Within HSE06 on r2SCAN geometries, an O atom (bonded to 2 In and 1 Ga; 3.29 Å from the defect) at an O vacancy (charge +2; the missing O was bonded to 1 In, 2 Ga and 1 Zn; nearest metals In at 2.0 Å, Ga at 2.3 Å, Zn at 2.4 Å, Ga at 2.4 Å and In at 2.7 Å) in In-Ga-Zn oxide (amorphous, 1:3:2 metal atomic ratio) (remark: such values missed their lab check; a learned potential made the glass; includes a lasting rearrangement of the glass) is found to have a quadrupole coupling C_Q of ¹⁷O of 4.29 MHz.
Within HISS, interstitial Ga near a-SiO2 on a-InGaZnO4, model 2 (0.9 Å into the amorphous InGaZnO4 from interface 2, bonded to 5 O at charge +3, bonded to 3 O + 1 Si at charge +1, Fermi level at the VBM of amorphous InGaZnO4, against α-Ga) (remark: one site in one model; not converged with the cell's size; its depth differs with its charge; a hybrid's energy for a metal is a doubtful reference; not checked against measurements) is found to have a formation energy (charge +2) of -4.03 eV.
A substitutional La impurity at the Zr site adjacent to a substitutional Sc impurity at the Hf site in hafnium zirconate in Pc (polar orthorhombic phase, Hf and Zr in alternate (001) planes, charge -1, spin 1/2, about C1 symmetry, nucleus: Hf with 7 O at 2.03 to 2.26 Å, 3.98 Å from the atom with the most spin) was studied in DFT-HSE06 (remark: this charge is never the stable one; the isotropic part lacks core polarization), where its principal ¹⁷⁷Hf hyperfine value (smallest in size) equals 10.2 MHz, its principal ¹⁷⁷Hf hyperfine value (middle in size) equals 10.4 MHz and its principal ¹⁷⁷Hf hyperfine value (largest in size) equals 22.9 MHz.
The etch step *GeF + HCl(g) → *GeF-Cl + H (on 1 O) (HCl splitting its H-Cl bond) on rutile GeO2(110) fluorinated to 5.6 terminal F and 5.6 bridging F per nm² (1.07 nm² cell) was studied in r2SCAN+rVV10 (remark: other bonds change too; sensitive to the slab's thickness), where its change in the cell's outward dipole (at the transition state, from the surface before the step) equals 0.35 e Å.
SiH2Cl2 adsorbed on Si-terminated MnP-structured RhSi(011) (b < a < c) precovered with 8.8 Cl nm⁻² (1.58 nm² cell) was studied in optB88-vdW//rev-vdW-DF2 (remark: the same calculation in rev-vdW-DF2 missed its lab check on clean surfaces), where its adsorption energy (negative if bound) equals -0.44 eV.
a dangling-bond center As2O≡In• near the interface between Al2O3 and an In-terminated InAs(001) substrate (0.7 Å into the InAs from interface 2, the lower cation-terminated (001) face of InAs against Al2O3, total charge +1, reaction: In-H + H on an anion → bare In + H2) was studied in HISS (remark: one path at one site in one model; not checked against measurements), where its energy of the initial state relative to the neutral dangling bond alone, H2 in the gas and a hole at the valence edge of InAs equals -1.68 eV, its energy of the transition state relative to the neutral dangling bond alone, H2 in the gas and a hole at the valence edge of InAs equals -0.83 eV and its energy of the final state relative to the neutral dangling bond alone, H2 in the gas and a hole at the valence edge of InAs equals -0.94 eV.
Within PBE0-D3(BJ)/SMD//B3LYP-D4, the aqueous Ti(OH)3-OTi(OH)3 + HF reaction (Ti–O cleavage, TiO2 cluster model) (2 further explicit waters, etchant at 1 mol/L, a path on which the metal first binds the new group) (remark: this method missed its lab check; includes the metal's uptake of water; the metal may hold too few waters; forms with a further bridge, which can be much lower, were left out) is found to have a Gibbs energy of the reactant complex relative to the separated reactants (25 °C) of 10.2 kJ/mol, a Gibbs energy of the first transition state relative to the separated reactants (Ti-F forms, 25 °C) of 29.7 kJ/mol, a Gibbs energy of the intermediate relative to the separated reactants (with the bond whole and a new group other than water on the metal, 25 °C) of -24.0 kJ/mol, a Gibbs energy of the second transition state relative to the separated reactants (Ti-O breaks, 25 °C) of 33.6 kJ/mol and a Gibbs energy of the product complex relative to the separated reactants (25 °C) of 10.6 kJ/mol.
the aqueous cleavage of the Si-C bond of Si(OH)3-CH3 (a cluster model of a low-k organosilicate) by F⁻ (4 further explicit waters, etchant at 1 mol/L, associative path) was studied in ωB97M-V/C-PCM//B3LYP-D4 (remark: this method missed its lab check), where its Gibbs energy of the reactant complex relative to the separated reactants (25 °C) equals 5.8 kJ/mol, its Gibbs energy of the first transition state relative to the separated reactants (Si-F forms, 25 °C) equals 48.9 kJ/mol, its Gibbs energy of the intermediate relative to the separated reactants (adduct, 25 °C) equals 36.3 kJ/mol, its Gibbs energy of the second transition state relative to the separated reactants (Si-C breaks and H transfer, 25 °C) equals 154.6 kJ/mol and its Gibbs energy of the product complex relative to the separated reactants (25 °C) equals -71.4 kJ/mol.
the reaction Hf(CH3O)(MeCp)2(NH)* + H* → Hf(MeCp)2(NH)* + CH3OH* on Hf/N-terminated HfN(100) was studied in harmonic transition-state theory on RPBE//rev-vdW-DF2 (remark: a much lower path may exist; only an estimate, as no saddle converged), where its log10 of the forward rate constant in s⁻¹ (200 °C, per site at unit coverages) equals -8.4, its log10 of the forward rate constant in s⁻¹ (300 °C, per site at unit coverages) equals -4.5 and its log10 of the forward rate constant in s⁻¹ (400 °C, per site at unit coverages) equals -1.8.
La on Si's site in Mo3Si in Pm-3n was studied in DFT-r2SCAN, where its Bader charge of La equals 0.38 e, its magnetic moment of La equals 0 μB, its relaxation volume equals 15.1 Å³ and its shortest La-Mo distance equals 2.85 Å.
the surface reaction Ir(CH2CHCH2)2_ads → Ir(CH2CHCH2)_ads + CH2CHCH2_ads over Ir(100) was studied in optB88-vdW//rev-vdW-DF2 (remark: this method puts whole depositions too far uphill), where its reaction energy (each species adsorbed separately) equals -0.24 eV.
Si/Ti-terminated Ti5Si3(0001) with one Si atom 5.1 Å below the surface replaced by Rh was studied in rev-vdW-DF2, where its height of Rh above the clean surface's top atoms equals -5.10 Å, its displacement of Rh from the lattice site equals 0.08 Å, its distance from Rh to the nearest Ti equals 2.60 Å, its distance from Rh to the nearest Si equals 2.84 Å, its Bader charge of Rh equals -1.78 e and its largest displacement of a host atom equals 0.11 Å.
Within LC-ωPBE-D3(BJ)/SMD//B3LYP-D4 with no outer waters, the aqueous conversion of [GeCl2(H2O)] (trigonal pyramidal, singlet) to [GeCl2(H2O)2] (seesaw, singlet) (balanced by liquid water) (remark: not checked against measurements) is found to have a standard Gibbs energy change at 25 °C of 17.4 kJ/mol.
Boron trapped by the titanium vacancy in titanium aluminum nitride (Ti2AlN) in P63/mmc was studied in DFT-r2SCAN (remark: not checked against measurements), where its log10 of the vacancies per host atom needed to trap half of the B (100 °C) equals -5.1, its log10 of the vacancies per host atom needed to trap half of the B (400 °C) equals -3.5 and its log10 of the vacancies per host atom needed to trap half of the B (800 °C) equals -2.8.
Within r2SCAN+rVV10//rev-vdW-DF2, the elementary step SiH3Cl(ads) → SiH2Cl(ads) + H(ads) on CsCl-structured RuSi(110) terminated by both Ru and Si, at a trimethylenemethane precoverage of 2.1 nm⁻² (0.97 nm² cell, tmm: trimethylenemethane) (remark: not checked against measurements; it may split as it lands) is found to have a reaction energy (each species adsorbed separately) of -0.19 eV.
An O atom (bonded to 2 Ga and 2 Zn; 2.81 Å from the defect) at interstitial H (charge +1; as a hydroxyl; nearest metals Zn at 2.3 Å, Zn at 2.3 Å, Ga at 2.4 Å, Zn at 2.5 Å and Ga at 3.0 Å) in amorphous ternary oxide containing gallium and zinc in a mole ratio of 1 to 1 was studied in LAK on r2SCAN geometries (remark: such values missed their lab check; a learned potential made the glass), where its quadrupole coupling C_Q of ¹⁷O equals 3.53 MHz.
Within r2SCAN+rVV10, the reaction Si-H* + Mg(EtCp)2 → Si-Mg(EtCp)* + EtCpH (ligand exchange on a hydrogen-ended surface) on hydrogen-passivated Si(100)-2×1 surface with one H bonded to each dimer Si atom (1.18 nm² cell) is found to have a change in the cell's outward dipole (at the transition state, from the surface before the step) of 0.24 e Å, a Hirshfeld charge of the reacting Si atom (at the transition state) of -0.01 e, a Hirshfeld charge of the reacting H atom (at the transition state) of -0.01 e, a Hirshfeld charge of the reacting Mg atom (at the transition state) of 0.45 e and a change in the cell's outward dipole (after the step, with any gaseous product gone, from the surface before the step) of 0.24 e Å.
Within DFT-HSE06, Ni on In's site in InAl3As4 in P-43m (an ordered alloy) (remark: this method missed its lab check) is found to have a highest stable charge of 0.00 e and a lowest stable charge of -2 e.
Within r2SCAN+rVV10, a C atom (in CO; bonded to O, and to 4 Cu of the surface) of reacted W(CO)6 (split into C5O5W (on Cu) and CO (on Cu)) on clean (100) surface of copper (coverage 0.99 per nm²) (remark: other products may be lower) is found to have a bond length C-O of 1.19 Å, a bond length C-Cu (to the surface) of 2.10 Å and a height above the adsorbate-free surface's top heavy atom of 1.2 Å.
An O atom (bonded to 3 In at 2.10 to 2.12 Å) in amorphous In2O3 (defect-free, quenched sample 7) was studied in LAK on r2SCAN geometries (remark: such values missed their lab check; a learned potential made the glass), where its quadrupole coupling C_Q of ¹⁷O equals 4.34 MHz.
a slab model of the monoclinic ZrO2 (001) surface (P21/c, free-standing, 6 cation layers) (2×1 cell, bare, doped with 1 La for Zr and 1 F for O per 54 Å² cell, dopants in the outermost cation layer) was studied in r2SCAN+rVV10 (remark: not checked against measurements), where its shortest distance from La to F equals 2.62 Å and its mean change in the bond vectors far from the dopants equals 0.03 Å.
Within LAK on r2SCAN geometries, an H atom (neighbours Ga at 1.61 Å (which has 3 O), Ga at 1.91 Å (4 O); nearest O at 2.31 and 2.47 Å) at an O vacancy with one H 4.1 Å away (charge 0; as H on metal; the missing O was bonded to 1 In and 2 Ga; the metals nearest to the vacant site are In at 1.7 Å, Ga at 2.3 Å, Zn at 2.3 Å, Zn at 3.8 Å and Ga at 3.8 Å) in amorphous InGaZnO4 of low density (4.75 g/cm³) (remark: a learned potential made the glass; this form is never the stable one in HSE06) is found to have a net s spin on the atom (in its PAW sphere) of 0.003 electrons.
An O atom (bonded to 3 Ga at 1.85 to 2.02 Å) in amorphous Ga-Zn oxide (Ga:Zn = 5:1) (defect-free, quenched sample 8) was studied in LAK on r2SCAN geometries (remark: such values missed their lab check; a learned potential made the glass), where its quadrupole coupling C_Q of ¹⁷O equals 4.33 MHz.
A substitutional Cd impurity at the Ga site adjacent to a substitutional Zn impurity at the Ga site in gallium(III) nitride (charge 0, spin 1, about C1 symmetry, nucleus: N with 3 Ga at 1.94 to 1.95 Å and 1 Cd at 2.23 Å, 3.57 Å from the atom with the most spin) was studied in r2SCAN on HSE06 geometries, where its quadrupole coupling eQVzz/h of ¹⁴N equals 1.20 MHz and its net spin on the atom (in its Voronoi cell) equals 0.289 electrons.
F on O's site in rhombohedral LaAlO3 in R-3c (with the pure elements as reservoirs) was studied in r2SCAN with HSE06 band edges (remark: not checked against measurements), where its formation energy with Fermi level in mid gap equals -0.86 eV and its most stable charge with Fermi level in mid gap equals 1 e.
Within PBEsol on r2SCAN+rVV10 geometries, the perovskite modification of NaTaO3 ((110) film at 0% biaxial strain, space group P-1, pseudocubic axes a ≤ b) (remark: not checked against measurements) is found to have a mean Born effective charge of Na along a of 1.07 e, a mean Born effective charge of Na along b of 1.09 e, a mean Born effective charge of Na along c of 1.07 e, a mean Born effective charge of Ta along a of 8.30 e, a mean Born effective charge of Ta along b of 8.32 e and a mean Born effective charge of Ta along c of 8.30 e.
An O atom (neighbours Ga at 1.84 Å (which has 5 O), Ga at 1.92 Å (5 O), In at 2.07 Å (5 O)) in amorphous In-Ga oxide (In:Ga = 1:5) (defect-free, quenched sample 1, 1 eV broadening, energy scale calibrated to ZnO's measured peak) was studied in r2SCAN with a full core hole (remark: not checked against measurements; a learned potential made the glass), where its peak cross-section of the O K-edge absorption (1st of 3 peaks) equals 1.21 Mb, its peak cross-section of the O K-edge absorption (2nd of 3 peaks) equals 0.83 Mb and its peak cross-section of the O K-edge absorption (3rd of 3 peaks) equals 0.65 Mb.
an additional O atom in a-Ru50Zr50 (in one cell, at the most stable site, with nearby atoms Zr 2.09, Zr 2.14, Zr 2.16, Zr 2.17 Å away, without zero-point energy) was studied in RPBE on rescaled r2SCAN geometries (remark: not checked against measurements; a most stable site has a host atom moved to another place, and a lower one may have been missed; a learned potential made the glass), where its solution energy at the most stable site (per atom, from triplet O2 gas) equals -4.53 eV.
Within rev-vdW-DF2, the Rh(100)-mediated conversion of Rh(cyclo[C(CHCH3)CHCHCHCH])(1,3-CHD)* to Rh(1,3-CHD)* and cyclo[C(CHCH3)CHCHCHCH]* (chd: 1,3-cyclohexadiene) (remark: this method puts whole depositions too far uphill; a bond is so stretched that an adsorbate may be little more than its pieces; an adsorbate's ring lies on the surface, and has nearly left its metal) is found to have a reaction energy (each species adsorbed separately) of -0.14 eV.
P on As's site in zinc-blende GaAs in F-43m (neutral) was studied in PBEsol (partly with r2SCAN force constants) + T-matrix (remark: not checked against measurements), where its lowest resonant phonon-scattering frequency (sharp or broad, from the scattering phase shifts) equals 3.2 THz.
An O atom (bonded to 2 Ga and 1 Zn; 3.54 Å from the defect) at an O vacancy (charge +2; the missing O was bonded to 4 Zn; nearest metals Zn at 1.9 Å, Zn at 2.1 Å, Zn at 2.4 Å, Zn at 3.0 Å and Zn at 3.3 Å) in amorphous ternary oxide containing gallium and zinc in a mole ratio of 1 to 2 was studied in DFT-r2SCAN (remark: such values missed their lab check; a learned potential made the glass), where its quadrupole coupling C_Q of ¹⁷O equals 4.35 MHz and its field-gradient asymmetry η equals 0.89.
Within r2SCAN with a full core hole, an O atom (of a hydroxyl; neighbours Zn at 2.06 Å (which has 4 O), In at 2.23 Å (6 O), In at 2.31 Å (6 O); H at 0.980 Å; 0.98 Å from the defect) at interstitial H (charge +1; as a hydroxyl; nearest metals In at 2.6 Å, Zn at 2.6 Å, In at 2.7 Å, In at 3.1 Å and In at 3.2 Å) in amorphous ternary oxide containing indium and zinc in a mole ratio of 2 to 1 (1 eV broadening, energy scale calibrated to ZnO's measured peak) (remark: not checked against measurements; a learned potential made the glass; includes a lasting rearrangement of the glass) is found to have a peak cross-section of the O K-edge absorption (the only peak) of 1.29 Mb.